r²SCAN predicts that silver orthosilicate (Ag₄SiO₄) [P4₂/n, #86] has a formation enthalpy of -1.12 eV per atom. Experiment gives PbBr2 (orthorhombic, Pnma) a formation enthalpy of -278.7 kJ/mol (298 K). r²SCAN+rVV10 predicts that lead bromide (PbBr₂) [P3̄m1, #164] has a formation enthalpy of -1.01 eV per atom. HSE gives the mercury gallium selenide Hg₅Ga₂Se₈ [P4̄, #81] a formation enthalpy of -0.44 eV per atom. r²SCAN predicts that the copper nickel aluminum sulfide Cu₂NiAlS₄ [Pc, #7] has a formation enthalpy of -0.64 eV per atom. r²SCAN+rVV10 predicts that the lead yttrium bismuth telluride PbY₇Bi₈Te₂₄ [R3m, #160] has a formation enthalpy of -0.84 eV per atom. r²SCAN gives the strontium lanthanum vanadium oxide Sr₂LaV₂O₇ [I4/mmm, #139] a formation enthalpy of -3.15 eV per atom. r²SCAN gives Cs₁₂O₃Te₂ [Pm, #6] a formation enthalpy of -1.04 eV per atom. r²SCAN predicts that Zr₂SiTeSe [P4/nmm, #129] has a formation enthalpy of -1.14 eV per atom. r²SCAN predicts that the zirconium zinc aluminum arsenide ZrZnAl₂₂As₂₄ [P3m1, #156] has a formation enthalpy of -0.60 eV per atom. r²SCAN+rVV10 gives Fe8SnSe18 [P21/c] a formation enthalpy of -0.31 eV per atom. r²SCAN+rVV10 predicts that the sodium dysprosium sulfide NaDyS₂ [R3̄m, #166] has a formation enthalpy of -2.16 eV per atom. HSE06+D3 predicts that the gold indium sulfide AuInS₂ [P4₂/m, #84] has a formation enthalpy of -0.34 eV per atom. r²SCAN gives Fe7Pd3 [P-1] a formation enthalpy of -0.05 eV per atom. r²SCAN predicts that the holmium nickel germanide HoNiGe₃ [Cmmm, #65] has a formation enthalpy of -0.60 eV per atom. r²SCAN predicts that the barium zinc oxide Ba₃ZnO [I4/mcm, #140] has a formation enthalpy of -1.16 eV per atom. In the lab, B2S3 (phase not stated) shows a formation enthalpy of -56.6 kcal/mol (298 K). optB86b-vdW gives boron sulfide (B₂S₃) [P6̄2c, #190] a formation enthalpy of -0.40 eV per atom. HSE06+D3 gives Ti₆BiS₁₃Cl [P3, #143] a formation enthalpy of -1.30 eV per atom. r²SCAN gives the titanium cobalt tin antimonide Ti₂Co₂SnSb [P4̄m2, #115] a formation enthalpy of -0.46 eV per atom. r²SCAN gives the indium aluminum carbide In₂Al₂C [P3̄m1, #164] a formation enthalpy of 0.05 eV per atom. r²SCAN predicts that FeNi2 [I4/mmm] has a formation enthalpy of -0.07 eV per atom. r²SCAN gives Mg16Hf15ReB64 [P6/mmm] a formation enthalpy of -0.57 eV per atom. r²SCAN gives B₁₁C₁₂N₉ [Fmm2, #42] a formation enthalpy of -0.74 eV per atom. r²SCAN predicts that HgAl2SiO6 [P21/c] has a formation enthalpy of -2.59 eV per atom. r²SCAN gives the tungsten molybdenum germanide W₃MoGe [P4/nmm, #129] a formation enthalpy of -0.03 eV per atom.